Task: estimate the Monte Carlo on r2SCAN's valleys result for α-gallium(III) nitride (bands: r2scan, direction: fastest, kelvin: 300, field: 300, length: 50).
Answer: average electron velocity over the first 50 nm at 300 kV/cm 4.07 10⁷ cm/s and electron drift mobility in the field direction from Monte Carlo simulation 2400 cm² V⁻¹ s⁻¹